Crystal, Space group, System, Theory, Remark, Result
RuTiV2O8, "Cm, #8", -, PBE, -, density of states N(E) averaged over approximately E_F ± 0.4 eV 0.277 states/eV per atom; spin polarisation near the Fermi level 29.93 %; max. atomic spin moment m_s 0.325 μ_B
Sn2Si6C7Ge, "P3m1, #156", -, revPBE, -, density of states N(E) averaged over approximately E_F ± 0.4 eV 0.108 states/eV per atom
Mn2PtPd, Pmmm, +3.6% uniaxial strain along [100], PBE, "doubtful: the run may have ended in a false, metastable or unconverged electronic or spin state", density of states N(E) averaged over approximately E_F ± 0.4 eV 0.449 states/eV per atom
TaNbN2, "Pmm2, #25", "Pmm2 ordering, 33% unlike pairs", r²SCAN, -, density of states N(E) averaged over approximately E_F ± 0.4 eV 0.064 states/eV per atom
TaWS2Se2, P3m1, -, LDA, -, density of states N(E) averaged over approximately E_F ± 0.4 eV 0.354 states/eV per atom
Pb3HfTi2Se9, Cmmm, -, PBEsol, -, density of states N(E) averaged over approximately E_F ± 0.4 eV 0.360 states/eV per atom
CrPdOSe, "Cm, #8", [010]–[100] shear strain: +1.12%, LDA, -, density of states N(E) averaged over approximately E_F ± 0.4 eV 0.641 states/eV per atom; max. atomic spin moment m_s 1.946 μ_B; elastic strain energy 0.207 meV per atom; tangential stress 0.445 GPa
SbI4, "Imma, #74", -, r²SCAN+rVV10, doubtful, density of states N(E) averaged over approximately E_F ± 0.4 eV 0.680 states/eV per atom
Mn6FeNi7, "P4/mmm, #123", under biaxial strain of -4.5% in the (001) plane, WC, -, density of states N(E) averaged over approximately E_F ± 0.4 eV 0.809 states/eV per atom; spin polarisation near the Fermi level -40.38 %; max. atomic spin moment m_s 3.484 μ_B
Si8CGe7, "Amm2, #38", uniaxial [100] strain of +2%, PBEsol, -, density of states N(E) averaged over approximately E_F ± 0.4 eV 0.087 states/eV per atom; elastic strain energy 3.055 meV per atom; uniaxial stress (tension positive) 2.548 GPa
Al4TiC4, "P-3m1, #164", -, rev-vdW-DF2, -, density of states N(E) averaged over approximately E_F ± 0.4 eV 0.145 states/eV per atom
HfW2Mo3N6, "P-3m1, #164", at a pressure of 6 GPa, PBE, -, density of states N(E) averaged over approximately E_F ± 0.4 eV 0.384 states/eV per atom
W2TiRuO8, "Pm, #6", under biaxial strain of +0.5% in the (001) plane, PBE, -, density of states N(E) averaged over approximately E_F ± 0.4 eV 0.422 states/eV per atom; elastic strain energy 0.507 meV per atom; half-trace of the in-plane stress tensor (compression negative) 1.357 GPa
HfZrN2, "P-6m2, #187", -, PBEsol, -, density of states N(E) averaged over approximately E_F ± 0.4 eV 0.262 states/eV per atom
Ba2Mn2As2O, "P6_3/mmc, #194", -, PBEsol, not the ground state, density of states N(E) averaged over approximately E_F ± 0.4 eV 0.379 states/eV per atom; spin polarisation near the Fermi level -19.74 %; Voigt–Reuss–Hill shear modulus 31.79 GPa; polycrystalline Young's modulus (Hill) 79.90 GPa; elastic constant C11 99.14 GPa; elastic constant C12 49.48 GPa
Nb2WMoSe8, Imm2, -, LAK, -, density of states N(E) averaged over approximately E_F ± 0.4 eV 0.374 states/eV per atom
PbRuO3, "Imma, #74", -, PW91, -, density of states N(E) averaged over approximately E_F ± 0.4 eV 0.663 states/eV per atom
FeCu3, "P4/mmm, #123", under biaxial strain of +2.4% in the (001) plane, revPBE, -, density of states N(E) averaged over approximately E_F ± 0.4 eV 1.014 states/eV per atom; max. atomic spin moment m_s 2.785 μ_B
Ti2GaS4, "Fd-3m, #227", at a pressure of 9 GPa, PBEsol, -, density of states N(E) averaged over approximately E_F ± 0.4 eV 0.617 states/eV per atom
W3MoTe8, Pm, at 0.5 GPa, PBE+D3(BJ), -, density of states N(E) averaged over approximately E_F ± 0.4 eV 0.311 states/eV per atom
HfW2TiO8, "P2/m, #10", under biaxial strain of -1.2% in the (001) plane, r²SCAN, -, density of states N(E) averaged over approximately E_F ± 0.4 eV 0.496 states/eV per atom; elastic strain energy 2.697 meV per atom; half-trace of the in-plane stress tensor (compression negative) -3.019 GPa
WMo2VSe8, "P-6m2, #187", "(0001) plane strained biaxially by +1.5%, remaining dimensions unchanged", PBE+D3(BJ), -, density of states N(E) averaged over approximately E_F ± 0.4 eV 0.163 states/eV per atom; spin polarisation near the Fermi level -25.46 %; max. atomic spin moment m_s 0.833 μ_B
MgFe6Ga6, "P6/mmm, #191", -, LDA, -, density of states N(E) averaged over approximately E_F ± 0.4 eV 0.557 states/eV per atom; spin polarisation near the Fermi level -31.74 %; max. atomic spin moment m_s 1.856 μ_B
Ba4Sb3, I-43d, on the lattice of Ba4Bi3, PBEsol, doubtful, density of states N(E) averaged over approximately E_F ± 0.4 eV 0.639 states/eV per atom